DFT results

| Formula | Symmetry | System | Theory | Remark | Result |
|---|---|---|---|---|---|
| ordered PtI0.75Br2.25 | P1 | - | DFT-PBEsol | - | electron effective mass m* 0.45 m0 |
| dreyerite (BiVO4) | - | - | DFT-HSE06 | - | calculated largest energy gap near the Fermi level 3.872 eV; calculated energy gap between occupied and unoccupied states 3.872 eV |
| Y3Rh3In2 | P63/mcm | Sn substituting for In, 1 in 8 | r2SCAN+D3(BJ) | - | mean density of states in a window of roughly ±0.4 eV centred on E_F 0.609 states/eV per atom |
| NbW | P4/nmm | (001) slab, film 12.9 angstroms in thickness | DFT (LDA) | - | mean density of states in a window of roughly ±0.2 eV centred on E_F 1.179 states/eV per atom |
| BaSrLa2CoTe2O12 | R3 | - | r2SCAN+rVV10 | doubtful | orientationally averaged effective hole mass (harmonic average) 7.564 m0 |
| NbTi5C6 | P-3m1 | neutral O at an interstitial site, simulation box of 48 atoms | SG4 | - | mean density of states in a window of roughly ±0.4 eV centred on E_F 0.221 states/eV per atom |
| ordered PbS0.125Se0.875 | Pmmm | neutral S on the Se site (site 2 of 4), relative to the pure elements, supercell of 32 atoms | DFT-r2SCAN | - | formation enthalpy 0.0 eV |
| RuCoNi | Pmm2 | - | vdW-DF-cx | - | net spin moment 0.6 μB per atom |
| Ni2PdSi4 | Cm | - | MACE-MPA-0 (machine-learned potential) | - | transverse elastic wave velocity in the polycrystal 2.823 km/s; Debye temperature Θ_D from the average sound velocity 392.2 K |
| AgCuAl3 | I4mm | - | DFT-PBEsol | - | cell volume per atom 15 Å^3/atom |
| Hf2PdCu2 | P4/mbm | (100) slab, film 13.6 angstroms in thickness | DFT-HSE06 | doubtful: it includes the strain energy of another functional's geometry | surface energy σ 1.8 J m-2 |
| Sc5Bi4Te | I4/m | - | DFT-PBEsol | - | enthalpy of formation -0.8 eV atom⁻¹ |
| Cs2PdI2Cl4 | I4/mmm | K substituting for Cs, on 1 of 8 sublattice sites | PET-MAD-S 1.6 (machine-learned potential) | - | substitution energy 0.4 eV |
| Ga4AsP2Bi | P-42m | - | PBEsol+D3 | - | cell volume per atom 23 Å^3/atom |
| Cu7Al | Fm-3m | - | DFT-PBEsol | - | mean density of states in a window of roughly ±0.4 eV centred on E_F 0.297 states/eV per atom |
| Li2CdSiSe4 | I-42m | - | DFT-HSE06 | - | Voigt–Reuss–Hill shear modulus 17.14 GPa; VRH Young's modulus 44.69 GPa; stiffness matrix element C11 58.84 GPa; stiffness matrix element C12 37.01 GPa; stiffness matrix element C13 27.68 GPa; stiffness matrix element C33 45.68 GPa |
| MoPt4Ni3 | C2/m | - | DFT-r2SCAN | - | mean density of states in a window of roughly ±0.4 eV centred on E_F 1.062 states/eV per atom; maximum atom-resolved spin moment 0.968 Bohr magnetons |
| Mg3Hf2TiN6 | C2/m | (100) slab, film 6.6 angstroms in thickness | DFT-PBEsol | - | calculated minimum vertical band gap 0.742 eV |
| SrZrSbAsO8 | Cm | - | DFT-PBEsol | - | enthalpy of formation -2.1 eV atom⁻¹ |
| Zr2TiMoC4 | R3m | neutral Zr monovacancy (site 2 of 2), simulation box of 32 atoms | DFT-r2SCAN | - | mean density of states in a window of roughly ±0.4 eV centred on E_F 0.333 states/eV per atom |
| In3Ga3AlP7 | R3m | Cd substituting for In (site 3 of 3), on 1 of 9 sublattice sites | r2SCAN+D4 | doubtful | calculated largest energy gap near the Fermi level 1.161 eV |
| V3Co7 | C2/m | (100) surface, 6.2 Å film | DFT (LDA) | doubtful | net spin moment 0.2 μB per atom |
| Np2SO | P4/mmm | - | SevenNet-l3i5 (machine-learned potential) | - | cell volume per atom 19 Å^3/atom |
| zinc blende InP | - | Ti substituting for In, on 1 of 16 sublattice sites | DFT-r2SCAN | - | net spin magnetic moment per cell 1 Bohr magnetons; maximum atom-resolved spin moment 0.777 Bohr magnetons |